Simulation summary

Q: What does DFT (r2SCAN) give for the (201) surface of Nb6PtCu (space group Pm-3)?
A: The surface energy σ is 2.56 J m⁻².

Q: What does DFT (r2SCAN) give for the neutral V_{Ir} defect in rhombohedral IrRbS2 (space group R-3m, No. 166) (Ir-rich growth conditions)?
A: The defect formation enthalpy ΔHf is 3.28 eV.

Task: estimate the DFT (r2SCAN) result for the (130) surface of Zr3BeO (space group Cmcm).
Answer: surface energy σ 1.74 J m⁻²

Task: estimate the DFT (r2SCAN) result for tetragonal Sc4AsSe3 (space group I4/mmm, No. 139).
Answer: theoretical density 5.00 g/cm^3, energy above the convex hull of competing phases 11 meV/atom, E_coh per atom 5.11 eV per atom and Fermi-level density of states 0.45 per eV per atom